{"formula": "As_2O≡Ga• defect near the interface of Al2O3 on cation-ended In0.5Ga0.5As(001)", "case": "0.5 Å into the In0.5Ga0.5As from interface 2, the lower cation-terminated (001) face of In0.5Ga0.5As against Al2O3, total charge 0, reaction: among the atoms of Ga-H + H′2, a step that breaks In-H and H-H and forms Ga-H, In-O and H-H", "xc": "HISS", "remark": "one path at one site in one model; not checked against measurements", "energy of the final state relative to the neutral passivated site alone and H2 in the gas [eV]": 0.21}